| Formula | Case | Theory | Remark | Overall reaction energy per atom removed [eV] |
|---|---|---|---|---|
| HfF4 in the amorphous phase | reaction Hf* + 4 F* + 4 C2H6(g) → Hf vacancy + Hf(C2H5)4(g) + 4 HF(g) at a top Hf atom (originally bonded to 6 F), 1.39 nm^2 surface supercell | RPBE//r2SCAN+rVV10 | r2SCAN+rVV10 missed its lab check on which materials etch; one site of one small amorphous model | 10.85 |